Computed values

thorium ruthenium silicide ThRuSi3 (space group I4mm) by r²SCAN → shear modulus 70.8 GPa, Young's modulus 181 GPa, Poisson ratio 0.28, density 7.83 g/cm³, hydrostatic bulk modulus 137 GPa, universal anisotropy index 0.05
CaSrH2Cl2 (space group P4mm) by r²SCAN → energy above hull 13 meV/atom, cohesive energy 3.63 eV/atom, density 3.07 g/cm³